Computed values

DFT-LDA run on ZrCuSn [P63mc], +1.5% biaxial strain in the (0001) plane (remark: without LO-TO splitting) finished: highest phonon wavenumber at q = 0 (without LO–TO splitting) = 206 cm-1
AM05 run on Mn2C [I4/mcm] finished: net magnetization = 0.30 Bohr magnetons per atom
DD-RSH-CAM run on calcium peroxide [C2/c], +3% uniaxial strain along [010], other dimensions held finished: calculated minimum direct band gap = 7.965 eV
N12 run on MgTi2Cr [P4/mmm] finished: atomic volume = 16.5 Å^3/atom
optB86b-vdW run on Pb3Sn2SeTe4 [I4mm] (remark: doubtful: the gap is so narrow that the bands may be crossed or inverted) finished: calculated VBM–CBM gap = 0.13 eV
DFT (r2SCAN) run on InAlN2 [P3m1], at 2 GPa finished: softest optical mode frequency at q = 0 (negative if unstable) = 150.2 cm-1, average κ_L at 300 K = 96.24 W/m-K, lattice contribution to the thermal conductivity normal to the c axis at 300 K = 104.6 W/m-K, c-axis lattice thermal conductivity at 300 K = 79.52 W/m-K, κ_l,avg (300 K, no isotope scattering) = 97.36 W/m-K
DFT (PBEsol) run on Zr3C2S [P63/mmc] finished: atomic volume = 14.3 Å^3/atom
MACE-MPA-0 (machine-learned potential) run on In3AlP4 [R3m], +2.25% shear strain between [11-20] and [0001] finished: E_strained − E_unstrained = 1.074 meV atom⁻¹, shear stress = 0.611 GPa
DFT-LDA run on SnGe3C2 [Cm] finished: heat of formation = 0.59 eV/atom
hybrid DFT (HSE06) run on Ag2CdZrS4 [I-42m] finished: calculated minimum direct band gap = 2.551 eV
rVV10 run on zinc diphosphide [P-3m1] finished: average DOS within approximately ±0.2 eV of the Fermi level = 0.300 states/eV per atom, mean magnitude of the group velocity on the Fermi surface = 8.677 10⁵ m/s
DFT (PBEsol) run on ScZnAg2 [P4mm], on the lattice of ScAuAg2 finished: basal-plane resistivity scaling figure of merit (ρ_0λ) = 12.02 10⁻¹⁶ Ω m², ρλ figure of merit for c-axis transport = 10.43 10⁻¹⁶ Ω m²